Calculated properties

monoclinic hafnium dioxide (space group P21/c, no. 14), native O interstitial, total magnetic moment 0 μB for q = +2 and 1 μB for q = +1 by DD-r2SCAN (remark: a lower electronic state was found; such values missed their lab check) → PL FWHM (0 K, electron capture, initial charge +2) 0.81 eV